Computed values

Ti2AlN (space group P63/mmc), Cr migration by the vacancy mechanism, on Al's site, paired with a vacancy of Al
functional: r²SCAN
magnetic moment of Cr at the transition state: 3.32 μ_B
defect relaxation volume in the saddle-point configuration: 2.9 Å³
d_min(Cr-Ti) at the TS: 2.82 Å
d_min(Cr-Al) at the TS: 2.90 Å